## triclinic BaAl2(P2O7)2 in P-1, native O interstitial, growth conditions most conducive to defect formation
r²SCAN with HSE06 band edges results
energy of formation for net charge +1 with the electron chemical potential at the VBM: 1.91 eV
energy of formation for net charge -1 with the electron chemical potential at the VBM: 5.45 eV
energy of formation for net charge -2 with the electron chemical potential at the VBM: 9.28 eV